DFT results

compound; symmetry; method; remark; formation energy from the elements [eV atom⁻¹]
Cs4TiVF10; No. 12; PBEsol; -; -3.00
NaLa2TlSe4; No. 10; r2SCAN; -; -1.84
Zr6IrSb2; P-62m; PBEsol; -; -0.74
Lu6Te2S; C2/m; PBEsol; -; -0.83
Pt3SSe2Te3; No. 156; HSE06; doubtful: it includes the strain energy of another functional's geometry; -0.43
TaSn3S5Te3; No. 156; rev-vdW-DF2; -; -0.35
Ca4CoNi3Ga8; Cm; r2SCAN+rVV10; -; -0.48
BaAu2Ge; P63/mmc; SevenNet-l3i5 (machine-learned potential); -; -0.56
La4Hf2O; I4/mmm; PBEsol; -; -0.38
Ba5SrLa2In8; I4/mmm; r2SCAN+SOC; doubtful: it includes the strain energy of another functional's geometry; -0.56
Cr5Ni3; No. 65; r2SCAN; -; 0.29
GaSeO; No. 1; PBEsol; -; -1.05
Sr2SnCl8; No. 12; revTPSS; -; -1.79
Nb4Si4BiSb3; No. 107; r2SCAN; -; -0.39
Zn2Cd2SSe2Te; No. 38; PET-OMat-S (machine-learned potential); -; -0.59
NCl; No. 216; r2SCAN+rVV10; -; 2.73
BaSrSe2O8; No. 164; SevenNet-0 (machine-learned potential); -; -1.70
Au2InSn; R3m; RPA@r2SCAN; doubtful: it includes the strain energy of another functional's geometry; -0.08
W2RuNi2Si4; No. 156; PBEsol; -; -0.13
BaCrF6; No. 225; r2SCAN; -; -3.29
Al4SnSb2Se; No. 121; SCAN; doubtful: it includes the strain energy of another functional's geometry; -0.24
PbB2HfO6; No. 148; RPA@r2SCAN; -; -2.73
Pt6GeSi2; No. 65; PET-OMAD-S (machine-learned potential); -; -0.63
In2AlGa5P6Sb2; Pm; r2SCAN; -; -0.35